* α-AlF3(01-12) with one added AlF3 unit, reaction Al* + 3 F* + 3 iPrOH(g) → Al(OiPr)3(g) + 3 HF(g) at the added Al atom (originally bonded to 5 F), 1.92 nm² cell: r²SCAN+rVV10 (remark: this method missed its lab check on which materials etch) overall ΔE per removed atom 5.00 eV
* (101) surface of α-cristobalite SiO2 with 4.9 Q³ silanols/nm², band of the O-H stretch of weakly hydrogen-bonded OH bonded to Si (2 modes per cell) at the reacting site after the step O-H* + HfCl4 → O-HfCl3* + HCl, computational cell 1.6 nm² in area: DFT-PBEsol (remark: the product may have lower forms) avg. bond length (stretching bonds) 0.978 Å